Calculated properties

PBEsol run on Al₂Pd₅Y (#139), (100) surface plane, film 6.1 angstroms in thickness finished: work function = 4.23 eV
r2SCAN run on AuCuIn (#107), (100) surface plane, film 8.5 angstroms in thickness finished: work function = 4.30 eV
HSE06+D3(BJ) run on CSb₂Ta₂ (#166), 2D form, 2-layer slab (remark: doubtful) finished: work function = 4.45 eV
PBEsol run on MoPdV₂ (#123), (110) surface plane, film 6.5 angstroms in thickness finished: work function = 4.74 eV